DFT results

HISS gives Pt on Hf's site in HfZrO4 (space group Pc) (net spin 1 μB at charge -5 and 0 μB at charge -6) (remark: it has rearranged away from the named sites; one charge is never the lowest (negative U); an unsure charge correction; such values missed their lab check) a vertical emission energy if radiative (electron capture at charge -5) of 0.38 eV and a vertical photoionization energy (electron release from charge -6) of 2.61 eV.
optB88-vdW//rev-vdW-DF2 gives the *Al(N(CH₃)₂)3 + *RhF₆ → *Al(N(CH₃)₂)3F + *RhF₅ step over the Al–Rh-terminated RhAl (110) facet (remark: this method puts whole depositions too far uphill) a reaction energy (each species adsorbed separately) of -3.81 eV.
HSE06 gives calcium substituting for indium in bixbyite indium(III) oxide (charge +1, spin 1, on the In site with 6 O at a mean 2.18 Å, about Ci symmetry, nucleus: O with 2 In at 2.15 to 2.23 Å and 1 Ca at 2.37 Å, with the most spin, mean of 2 alike) (remark: a lower, rearranged state exists) a net p spin on the atom (in its PAW sphere) of 0.617 electrons.
B2GP-PLYP-D3(BJ)//ωB97X-D3(BJ) gives the gas-phase dissociative electron attachment e⁻ + PhCF3 → C7H4F3⁻ (SMILES FC(F)(F)c1[c]cccc1) + H (parent molecule: trifluoromethylbenzene) (remark: not checked against measurements) a thermochemical threshold energy at 0 K of 3.11 eV.
LAK on r²SCAN geometries gives an H atom (of a hydroxyl; nearest O at 1.031 and 1.49 Å; its O has Zn at 1.96 Å (which has 4 O), Zn at 2.03 Å (5 O), Zn at 2.04 Å (4 O)) at interstitial H (charge -1; as a hydroxyl; nearest metals Zn at 2.5 Å, Zn at 2.6 Å, Zn at 2.7 Å, In at 2.8 Å and Zn at 3.0 Å) in a-In-Zn-O (cation ratio In:Zn = 1:1) (remark: such values missed their lab check, which had only other elements; a learned potential made the glass; it may ionize in a larger cell; metals trap two of the electrons, and in HSE06 such forms are almost never as stable as charge +1; includes a lasting rearrangement of the glass) a quadrupole coupling C_Q of ²H of 0.127 MHz and a field-gradient asymmetry η of 0.06.
ωB97M-V//PBE0-D3(BJ) predicts that the gas-phase reaction PH2(SMe) → PH2 + SMe (remark: not checked against measurements) has a bond dissociation enthalpy at 298 K of 271.0 kJ/mol, a Gibbs energy of reaction at 298 K and 1 bar of 224 kJ/mol, a Gibbs energy of reaction at 500 K and 1 bar of 192 kJ/mol and a Gibbs energy of reaction at 700 K and 1 bar of 161 kJ/mol.
optB88-vdW//rev-vdW-DF2 gives H loss from cyclo[C(CH₂CH₃)CH₂CH₂CH₂CH₂CH]* to the surface, giving cyclo[C(CH₂CH₃)CH₂CH₂CH₂CHCH]* + H*, on Ru(101̄5) (remark: not checked against measurements) a reaction energy (each species adsorbed separately) of -0.67 eV.
HSE06 on r²SCAN geometries gives an O atom (bonded to 2 In and 1 Zn; 3.99 Å from the defect) at interstitial H (charge +1; as a hydroxyl; nearest metals In at 2.6 Å, In at 2.6 Å, Zn at 2.8 Å, Ga at 3.0 Å and Ga at 3.0 Å) in low-density amorphous InGaZnO₄ (5.53 g/cm³) (remark: such values missed their lab check; a learned potential made the glass) a quadrupole coupling C_Q of ¹⁷O of 4.14 MHz.
rev-vdW-DF2 predicts that atomic I adsorbed on Si-terminated PtSi(011) (axes b < a < c) has a shortest bond from adsorbate I to surface Si of 2.47 Å.
DD-r²SCAN gives a vacancy on the oxygen sublattice in sinoite (disilicon dinitride oxide) (spin state with total moment 1 μB for defect charge -1 and 0 μB for defect charge -2) (remark: a lower electronic state was found; such barriers missed their lab check, and real ones can be far lower) a classical capture barrier from the configuration-coordinate curves (electron capture at charge -1) of 0.08 eV and a Marcus capture barrier (electron capture at charge -1) of 0.10 eV.
B3LYP-D4/C-PCM gives the second transition state in the aqueous cleavage of the Zn-O bond of Zn(OH)(H2O)2-OSn(OH)3 (a cluster model of an oxide of In, Ga, Zn or Sn, such as IGZO or ITO) by HF (3 further explicit waters, etchant at 1 mol/L, a path on which the metal first binds the new group; at this point: Zn-O breaks) a Zn-O distance (bond to the leaving group) of 2.891 Å and a magnitude of the imaginary frequency of 68 cm-1.
PBE0-D3(BJ) on r²SCAN+rVV10 geometries predicts that the reaction Si-H + HF → Si-F + H2 of one molecule with one Si-H bond in amorphous hydrogenated silicon-rich nitride (SiN:H) with 13 atomic percent hydrogen (simulation cell Si₅₂N₅₆H₁₆) (at one 1.48 Å bond picked as typical, with the attacked Si bonded to 1 H, 2 N and 1 Si, and the leaving H to 1 Si) (remark: barely checked against measurements; the glass is a bond-switching model; probably about 0.2 eV too low, to judge by coupled cluster on molecules) has a transition-state energy (relative to the free gas and the empty glass) of 1.40 eV and an activation barrier (from the molecule's lowest state beside the bond) of 2.09 eV.
r²SCAN-D4//PBE0-D3(BJ) predicts that the gas-phase reaction AlEt2Cl + H2O → AlEtCl(OH) + C2H6 (remark: not checked against measurements) has a reaction enthalpy at 298 K of -150.0 kJ/mol.
r²SCAN-D4//ωB97X-D3(BJ) gives dissociative electron capture by gaseous RhOBr to give RhBr + O⁻ (remark: not checked against measurements) a thermochemical threshold energy at 0 K of 2.80 eV.
PBE0-D3(BJ)//ωB97X-D3(BJ) predicts that the gas-phase dissociation MeCH=NH → HCNH + CH3 (parent molecule: ethanimine) (remark: not checked against measurements) has a bond dissociation energy at 0 K of 3.77 eV.
HSE06 gives tetragonal (P42/nmc) HfO2 with Sb on 18.8% of the cation sites and compensating vacancies on 4.69% of the O sites (stress-free, one quasi-random Hf26Sb6O61 cell) (remark: not checked against measurements; the tetragonal cell is distorted, and is tetragonal only on average) a shortest edge of the pseudocubic cell of 5.131 Å, a middle edge of the pseudocubic cell of 5.135 Å and a longest edge of the pseudocubic cell of 5.227 Å.